r2SCAN+rVV10 run on NaAgPb2F6 [R3] finished: formation energy = -2.35 eV per atom
r2SCAN+rVV10 run on Tl2PdBr4 [Pmma] finished: formation energy = -0.65 eV per atom
PBE run on orthorhombic MnFeMoO6 [#24] finished: formation energy = -1.59 eV per atom
HSE06 run on cubic LaMn3Cr4O12 [#204] finished: formation energy = -2.38 eV per atom
PBE run on tetragonal Cs2NbSCl5 [#107] finished: formation energy = -1.64 eV per atom
r2SCAN+rVV10 run on orthorhombic MnBr2 [#58] finished: formation energy = -1.19 eV per atom [lab value: MnBr2 (P-3m1): formation enthalpy -92 kcal/mol, or -1.33 eV/atom (298 K, from Mn(s) and liquid Br2, evaluated from literature data)]
r2SCAN+U run on monoclinic KSc2F7 [#5], no spin finished: formation energy = -4.03 eV per atom
PBE run on cubic perovskite CsCaCl3 [Pm-3m] finished: formation energy = -2.33 eV per atom
r²SCAN run on orthorhombic TiTaNb [#42] finished: formation energy = 0.04 eV per atom
r²SCAN run on monoclinic LuHf2TaO8 [#3] finished: formation energy = -3.64 eV per atom
r2SCAN+rVV10 run on tetragonal LiF·2H2O [#122] finished: formation energy = -1.56 eV per atom
r²SCAN run on orthorhombic KC2N3 [#38] finished: formation energy = -0.10 eV per atom
r2SCANh run on anatase HfO2 [I41/amd] finished: formation energy = -3.80 eV per atom [lab value: HfO2 (monoclinic, P21/c): formation enthalpy -1117.6 kJ/mol (298 K, combustion calorimetry)]
r²SCAN run on TaWN2 [Pmmn] finished: formation energy = -0.78 eV per atom
r2SCAN+U run on cubic CeNpO4 [#227] finished: formation energy = -3.78 eV per atom
r²SCAN run on CaCu2O4 [P-1] finished: formation energy = -1.41 eV per atom